{"compound": "K2Bi(CO3)(PO4)", "space_group": "P21/m", "method": "r²SCAN+SOC", "valence-band spin-splitting energy [meV]": 0.00, "valence-band linear Rashba/Dresselhaus spin-splitting coefficient [eV Å]": 0.00, "CB spin splitting [meV]": 0.00, "spin-splitting strength α in the conduction band [eV Å]": 0.00}
{"compound": "LiAl(NH2)4", "space_group": "P21/c", "method": "r²SCAN+SOC", "valence-band spin-splitting energy [meV]": 0.00, "valence-band linear Rashba/Dresselhaus spin-splitting coefficient [eV Å]": 0.00, "CB spin splitting [meV]": 0.00, "spin-splitting strength α in the conduction band [eV Å]": 0.00}
{"compound": "K3MgIn3Br8", "space_group": "R-3m", "method": "r²SCAN+SOC", "valence-band spin-splitting energy [meV]": 0.00, "valence-band linear Rashba/Dresselhaus spin-splitting coefficient [eV Å]": 0.00, "CB spin splitting [meV]": 0.00, "spin-splitting strength α in the conduction band [eV Å]": 0.00}
{"compound": "Pb2ZnO2I2", "space_group": "C2/m", "method": "r²SCAN+SOC", "valence-band spin-splitting energy [meV]": 0.00, "valence-band linear Rashba/Dresselhaus spin-splitting coefficient [eV Å]": 0.00, "CB spin splitting [meV]": 0.00, "spin-splitting strength α in the conduction band [eV Å]": 0.00}
{"compound": "In2O(AsO4)", "space_group": "P-1", "method": "r²SCAN+SOC", "valence-band spin-splitting energy [meV]": 0.00, "valence-band linear Rashba/Dresselhaus spin-splitting coefficient [eV Å]": 0.00, "CB spin splitting [meV]": 0.00, "spin-splitting strength α in the conduction band [eV Å]": 0.00}
{"compound": "RbNaAl2Br8", "space_group": "R-3", "method": "r²SCAN+SOC", "valence-band spin-splitting energy [meV]": 0.00, "valence-band linear Rashba/Dresselhaus spin-splitting coefficient [eV Å]": 0.00, "CB spin splitting [meV]": 0.00, "spin-splitting strength α in the conduction band [eV Å]": 0.00}
{"compound": "C17H13AgClN3O4S", "space_group": "P-1", "method": "r²SCAN+SOC", "valence-band spin-splitting energy [meV]": 0.00, "valence-band linear Rashba/Dresselhaus spin-splitting coefficient [eV Å]": 0.00, "CB spin splitting [meV]": 0.00, "spin-splitting strength α in the conduction band [eV Å]": 0.00}
{"compound": "Cu2O3", "space_group": "Fdd2", "method": "r²SCAN+SOC", "valence-band spin-splitting energy [meV]": 1, "CB spin splitting [meV]": 13}
{"compound": "Ge(TeO3)2", "space_group": "P21/c", "method": "r²SCAN+SOC", "valence-band spin-splitting energy [meV]": 0.00, "valence-band linear Rashba/Dresselhaus spin-splitting coefficient [eV Å]": 0.00, "CB spin splitting [meV]": 0.00, "spin-splitting strength α in the conduction band [eV Å]": 0.00}
{"compound": "Li2In(HPO4)(PO4)", "space_group": "P21", "method": "r²SCAN+SOC", "valence-band spin-splitting energy [meV]": 0.00, "CB spin splitting [meV]": 0.00}
{"compound": "C15H14BrN3O4", "space_group": "P21", "method": "r²SCAN+SOC", "valence-band spin-splitting energy [meV]": 6, "CB spin splitting [meV]": 0.00}
{"compound": "CaBi2(O2)(PO4)2", "space_group": "Fdd2", "method": "r²SCAN+SOC", "valence-band spin-splitting energy [meV]": 14, "valence-band linear Rashba/Dresselhaus spin-splitting coefficient [eV Å]": 0.36, "CB spin splitting [meV]": 170, "spin-splitting strength α in the conduction band [eV Å]": 1.2}
{"compound": "K3PdHS2O6Cl2", "space_group": "Cmc21", "method": "r²SCAN+SOC", "valence-band spin-splitting energy [meV]": 5, "CB spin splitting [meV]": 0.00}
{"compound": "CsCe2AgS5", "space_group": "I4/mcm", "method": "r²SCAN+SOC", "valence-band spin-splitting energy [meV]": 0.00, "valence-band linear Rashba/Dresselhaus spin-splitting coefficient [eV Å]": 0.00, "CB spin splitting [meV]": 0.00, "spin-splitting strength α in the conduction band [eV Å]": 0.00}
{"compound": "C12H16ClN", "space_group": "P21", "method": "r²SCAN+SOC", "valence-band spin-splitting energy [meV]": 0.00, "CB spin splitting [meV]": 0.00}
{"compound": "In2Sn2Se5", "space_group": "C2/m", "method": "r²SCAN+SOC", "valence-band spin-splitting energy [meV]": 0.00, "valence-band linear Rashba/Dresselhaus spin-splitting coefficient [eV Å]": 0.00, "CB spin splitting [meV]": 0.00, "spin-splitting strength α in the conduction band [eV Å]": 0.00}